Simulation summary

HSE06 gives a germanium vacancy close to the Ge(001)/HfO$_{2}$ interface (site coordinated to 4 Ge in the Ge layer, 7.5 Å below its upper (001) interface with HfO$_{2}$ (interface 1)) (remark: one site in one model; one charge is only metastable; not converged with the cell's size; an unsure charge correction; this method missed its lab check) an unrelaxed charge transition level (-3 → -4, initial-state geometry) with respect to the valence band top of Ge of 1.13 eV, a Franck-Condon shift in the final state of the -3 → -4 charge transition of 0.14 eV, an unrelaxed charge transition level (-4 → -3, initial-state geometry) with respect to the valence band top of Ge of 0.85 eV, a Franck-Condon shift in the final state of the -4 → -3 charge transition of 0.14 eV and a mass-weighted distortion ΔQ (-3/-4) of 2.6 amu^½ Å.